When an O atom (bonded to 1 In, 1 Ga and 2 Zn; 2.74 Å from the defect) at an O vacancy holding one H (charge +1; as H on metal; the missing O was bonded to 2 Ga and 2 Zn; nearest metals Zn at 1.7 Å, Ga at 1.7 Å, Ga at 2.3 Å, Zn at 2.6 Å and Zn at 3.6 Å) in amorphous InGaZnO4 is calculated with r2SCAN (remark: not checked against measurements; a learned potential made the glass; without the cell's charged background, about 0.2 eV higher per unit of positive charge; with the core hole its sign may differ), the O 1s binding energy shift without final-state effects, relative to the O average in the defect-free film is 0.38 eV and the initial-state O 1s core-level shift (CLS) from the same atom's binding energy in the pristine structure is -0.20 eV.